Computed values

rev-vdW-DF2 predicts that CNH2_ads → NH2_ads + C_ads on RhSi(011) (MnP prototype, Si surface termination, Miller indices for b < a < c) (remark: this method missed its lab check) has an activation barrier from the adsorbed reactant of 1.39 eV.
a collision-limit estimate on ωB97M(2)//PBE0-D3(BJ) predicts that the gas-phase reaction W(CO)3 → W(CO)2 + CO (remark: not checked against measurements) has a log10 of an upper bound on the high-pressure rate constant in s⁻¹ (200 °C) of -11.3, a log10 of an upper bound on the high-pressure rate constant in s⁻¹ (300 °C) of -6.0 and a log10 of an upper bound on the high-pressure rate constant in s⁻¹ (400 °C) of -2.4.
DFT (r2SCAN) gives the Σ3 (111)[1-10] symmetric tilt grain boundary in fluorite CoSi2 (remark: may include another fault beside the boundary; a lower structure may exist) a shortest Co-Co distance of 2.62 Å, a shortest Co-Si distance of 2.15 Å and a shortest Si-Si distance of 2.58 Å.
RPBE-D3//r2SCAN+rVV10 gives SiH3(NEt2) adsorbed on fluorinated α-Al2O3(0001), with 15.3 bridging F per nm² (coverage 0.73 per nm², intact) (remark: not checked against measurements) an adsorption energy (negative if bound) of -0.41 eV.
CCSD(T)//ωB97X-D3(BJ) predicts that the vapor-phase elimination of atomic O from SeOF to give SeF (remark: not checked against measurements) has a bond dissociation energy at 0 K of 4.34 eV.
r2SCAN+rVV10//rev-vdW-DF2 predicts that the reaction CHCC* → CH* + C2* on Mo(321) (remark: not checked against measurements) has a reaction energy (each species adsorbed separately) of -0.28 eV.
r2SCAN + a Boltzmann size-effect model predicts that tetragonal Pd2LuSi2 in I4/mmm, No. 139 (monocrystalline with (101) top facet, current flow in the plane of that facet and normal to [010], zero surface specularity) (remark: not checked against measurements; its bulk resistivity comes from a calculation that missed its lab check) has a thin-film resistivity at 295 K (5 nm thick) of 18.1 μΩ cm, a thin-film resistivity at 295 K (10 nm thick) of 14.6 μΩ cm and a thin-film resistivity at 295 K (20 nm thick) of 12.8 μΩ cm.
scalar-relativistic r2SCAN predicts that a single gas-phase pair of neutral Mn and Os atoms (lowest state found, E(AB) − E(A) − E(B)) (remark: not checked against measurements) has an interaction energy (0.3 Å apart) of 10438.0 eV, an interaction energy (0.35 Å apart) of 6928.8 eV, an interaction energy (0.4 Å apart) of 4695.5 eV, an interaction energy (0.45 Å apart) of 3275.1 eV, an interaction energy (0.5 Å apart) of 2349.7 eV and an interaction energy (0.6 Å apart) of 1272.4 eV.
optB88-vdW//r2SCAN+rVV10 predicts that the reaction [C2H3O2]* + Mo(PhEt)2 → [C2H3O2]Mo(PhEt)* + PhEt (Mo(PhEt)2 = bis(ethylbenzene)molybdenum) at a full inhibitor layer of acetic acid (bound by AcOH + NH2* → C2H3O2* + NH3; 4.3 per nm²), less one molecule per cell, on amorphous Si3N4 surface with 4.3 NH2 nm⁻² and 4.3 NH nm⁻² (cell footprint 1.16 nm²) (remark: not checked against measurements; its edge-sharing tetrahedra may be unusually reactive; one patch of a glass that a learned potential made; the slab has a lower form) has a reaction energy (from the separated reactants to the separated products) of 0.21 eV.
ωB97X-D3(BJ) predicts that gaseous NiI⁻ (triplet, anion of: nickel monoiodide) (remark: a ground state's spin is unsure) has a Ni-I distance of 2.527 Å.
PBE0-D3(BJ) predicts that the gas-phase reaction SiMe(OMe)3 + NH3 → SiMe(NH2)(OMe)2 + MeOH (remark: not checked against measurements; the barrier from the reactants' complex may be much higher) has an activation enthalpy at 298 K (one step, from separated reactants) of 111.2 kJ/mol and an activation entropy at 298 K and 1 bar (one step, from separated reactants) of -173 J/(mol K).
r2SCAN-D4//PBE0-D3(BJ) gives the gas-phase reaction Hf(N(CH3)2)3Cp → Hf(N(CH3)2)2Cp + N(CH3)2 (remark: not checked against measurements) a reaction enthalpy at 298 K of 348.9 kJ/mol.